r2SCAN+SOC predicts that a neutral Sr vacancy (next to 2 Ga and 5 Pt) in Sr4Pt3Ga (Pmm2, #25) (simulation box of 32 atoms) has a DOS near EF (about ±0.4 eV) of 0.429 states/eV per atom.

r2SCAN gives Hg2Zn3Se4Te (R3m, #160) a cell parameter a of 4.208 Å and a c-axis lattice parameter of 51.93 Å.

r2SCAN+rVV10 predicts that a neutral Se vacancy in Cr2S3Se (P3m1, #156) (simulation box of 24 atoms) (remark: doubtful: the cells may be in different spin or electronic states, so their differences needn't come from the stated change) has a total spin magnetic moment of the cell of 8 μ_B.

HSE06 gives the (110) surface of VMo8 (I4/mmm) (13.2 Å film) (remark: doubtful: it includes the strain energy of another functional's geometry) a specific surface energy of 3.18 J m-2.

r2SCAN predicts that Mn2Ni2Co (Cm) has a net magnetization of 1.30 Bohr magnetons per atom.

HSE06 predicts that the Sc2InN3(0 0 1) surface (Pmmn, #59) (9.6 Å thick film) (remark: doubtful: it includes the strain energy of another functional's geometry) has a specific surface energy of 1.95 J m-2.

HSE06 predicts that Au substituting for Ti in Ti2ZnN (P63/mmc) (1 in 16) has a DOS near EF (about ±0.4 eV) of 0.355 states/eV per atom.

PBEsol gives Ag12In3Au (Im-3m) a DOS near EF (about ±0.4 eV) of 0.272 states/eV per atom and a mixing enthalpy with respect to Pm-3m Ag3In and Pm-3m Ag3Au of -2.292 meV/atom.

BEEF-vdW predicts that Hf5N4 (I4/m, #87) has a DOS near EF (about ±0.2 eV) of 0.436 states/eV per atom.

PBEsol predicts that LaRhCoAs2 (P4/nmm, #129) has an elastic constant C33 of 241.4 GPa, an elastic constant C44 of 90.13 GPa and a Poisson's ratio from the Hill-averaged bulk and shear moduli of 0.282.

r2SCAN+D3(BJ)-ATM gives Cu replacing Mg (next to 1 S and 3 Se) in MgCdSSe (Cm, #8) (1 out of 8) (remark: doubtful: the moment doesn't fit the electron count, so bands are partly filled on this k-mesh) a theoretical widest band gap in the vicinity of the Fermi level of 1.550 eV and a theoretical HOMO-LUMO gap of 0.000 eV.

DD-RSH-CAM predicts that Pu substituting for U in UH2O4 (Cmce) (1 in 8) (remark: doubtful) has a theoretical widest band gap in the vicinity of the Fermi level of 5.189 eV.

Measurements on Ni (phase not stated) find a saturation moment per atom of 0.62 μB (total moment, spin plus orbital). PBEsol predicts that hcp Ni (P63/mmc, #194) has a net magnetization of 0.64 Bohr magnetons per atom.

N12 gives a neutral Ag vacancy (site 1 of 5) in Ag5In3 (P3m1, #156) (simulation box of 32 atoms) a DOS near EF (about ±0.4 eV) of 0.333 states/eV per atom.

rev-vdW-DF2 predicts that a sheet of Zr3NbSe8 (R-3m, #166) (2-layer-thick film) has a DOS near EF (about ±0.2 eV) of 0.384 states/eV per atom.

LDA gives Cu4In4Se5S3 (Imm2, #44) an optical reflectivity at a wavelength of 589 nm of 28.19 %, an index of refraction n for 589 nm light of 2.905, an extinction coefficient k at 589 nm of 0.967, an index of refraction n for 193 nm light of 1.950 and an extinction coefficient k at 193 nm of 1.868.

LDA predicts that Cs2InBr5 (P4/mmm, #123) (remark: doubtful: it includes the strain energy of another functional's geometry) has an E_f of -1.60 eV per atom.

BEEF-vdW predicts that the (010) surface of MgRuGa2 (P21/c) (11.1 Å film) has an E_vac − EF of 4.69 eV.

HSE06 predicts that neutral N at an interstitial site in PdCu4Sb (F-43m, #216) (supercell size: 24 atoms, reference: pure elements) (remark: doubtful: it includes the strain energy of another functional's geometry) has an energy of formation of 2.39 eV.

rev-vdW-DF2 gives the (11-20) surface of IrPd2Sn4 (R-3m) (10.5 Å film) (remark: doubtful: it includes the strain energy of another functional's geometry) a specific surface energy of 1.06 J m-2.

LDA predicts that the ScAlGe(1 0 0) surface (P4/nmm, #129) (7.7 Å thick film) has a DOS near EF (about ±0.2 eV) of 0.642 states/eV per atom.

MACE-MPA-0 (machine-learned potential) gives the Rh4Ni(0001) surface (R-3m, #166) (10.7 Å thick film) a specific surface energy of 2.05 J m-2.

PBEsol gives the MnAu3(1 0 0) surface (I4/mmm, #139) (6.0 Å thick film) an average nearest-neighbour interatomic distance of 2.808 Å, a slab thickness between the outermost nuclei of 3.989 Å and a min. internuclear distance of 2.773 Å.

optB88-vdW gives the Mg3Pd2Ag3(10-10) surface (P-62m, #189) (12.6 Å thick film) an E_vac − EF of 4.20 eV.

r2SCAN gives the WTiO4(1 1 0) surface (I41md, #109) (7.1 Å thick film) a DOS near EF (about ±0.2 eV) of 0.295 states/eV per atom.

WC predicts that a neutral Se self-interstitial in Hf2S3Se (Pm, #6) (supercell size: 24 atoms, reference: pure elements) (remark: doubtful: it includes the strain energy of another functional's geometry) has an energy of formation of 1.65 eV.

PBEsol gives Ni replacing Pt (site 1 of 3) in Sr2Pt4Ga3As (C222, #21) (1 out of 12) (remark: doubtful: the cells may differ in a second way, such as a distortion that only some of them made, so their differences needn't come from the stated change) a DOS near EF (about ±0.4 eV) of 0.443 states/eV per atom.

revTPSS gives the LiBC(11-20) surface (P63/mmc, #194) (6.9 Å thick film) an ionization energy of 4.44 eV.

HSE12s gives the Al2BP3(1 0 0) surface (Imm2, #44) (9.0 Å thick film) a conduction band minimum below the vacuum level of 4.54 eV.

PBEsol gives the Na4SnSe4(0 0 1) surface (P-421c, #114) (14.5 Å thick film) a specific surface energy of 0.33 J m-2.

PBEsol+D3 gives a sheet of CdAt2 (R-3m, #166) (3-layer-thick film) a conduction-band effective mass of 0.14 m_0.

r2SCAN gives W replacing Nb in Sr3Nb4O12 (Im-3, #204) (1 out of 8) a cell parameter a of 7.977 Å, an average distance from the dopant site to its 6 nearest neighbors of 1.966 Å and a volumetric strain based on volume per atom of -0.632 %.